AuScO₂ [P6₃/mmc] by MACE-MPA-0 (machine-learned potential) => formation energy -2.32 eV/atom
HfMgF₆ [Fm3̄m] by LDA (remark: doubtful: it includes the strain energy of another functional's geometry) => formation energy -4.02 eV/atom
Cs2CaMgAs2 [P-4m2] by HSE => formation energy -0.85 eV/atom
NbHf₃N₄ [Pmmm] by r²SCAN+rVV10 => formation energy -1.80 eV/atom
TiMoSiGe [Pmm2] by PET-OMAD-S (machine-learned potential) => formation energy -0.37 eV/atom
HRhS2 [Pmn21] by r²SCAN+D3(BJ) => formation energy -0.49 eV/atom
Hf₃N [P6₃22] by r²SCAN+SOC => formation energy -1.05 eV/atom
BiYOS₂ [Ima2] by r²SCAN+D3(BJ) (remark: doubtful: it includes the strain energy of another functional's geometry) => formation energy -1.88 eV/atom
Nb₅C₂N₃ [P6̄m2] by OFR2 => formation energy -1.00 eV/atom
Al₆P₃As₂Sb [P4̄m2] by PET-MAD-S 1.6 (machine-learned potential) => formation energy -0.58 eV/atom
Cd₅MgS₃Se₃ [P3m1] by MS2 (remark: doubtful: it includes the strain energy of another functional's geometry) => formation energy -0.73 eV/atom
Cs₃SO₄H [P4̄3m] by SevenNet-0 (machine-learned potential) => formation energy -1.48 eV/atom